## TiN(111) having a complete layer of O at the next N positions with H on one O in three, as against amorphous SiO2 with 4.1 OH/nm², initial uptake of dichlorobis(cyclopentadienyl)hafnium with no inhibitor, precursor gas at 10 Pa
transition-state theory on optB88-vdW//r²SCAN+rVV10 (no better than guessing on published processes) results
remark: r2SCAN+rVV10 missed its lab check on sticking probabilities; first steps on ideal surfaces, not a film's selectivity; one patch of a glass that a learned potential made; the reference surface relaxed to a lower form; the slab has a lower form; this approach missed its lab check on selectivity; uptake on SiO2 may be too low; uptake on oxidised TiN may be too low
log10 of the uptake rate on oxidised TiN over that on SiO2 (250 °C): -7.3
log10 of the uptake rate on oxidised TiN over that on SiO2 (350 °C): -6.1